First-principles data

With r²SCAN+rVV10, we obtain for In2Ge3Sb2 in Pm a volume per atom of 29 Å^3/atom. Calculations on LaAuRuO4 in Pmc21 with r2SCAN meta-GGA yield a volume per atom of 15 Å^3/atom. With derived from the RPA on the spins' coupling (on r²SCAN+U's orbitals), we obtain for Fe2O2(OH)2·H2O in No. 4 a ΔE_RPA = E(FM) − E(lowest antiparallel order) of 162 meV per magnetic atom. Calculations on ThGaSi in No. 191 with r2SCAN meta-GGA yield a computed bandgap of 0.0 eV.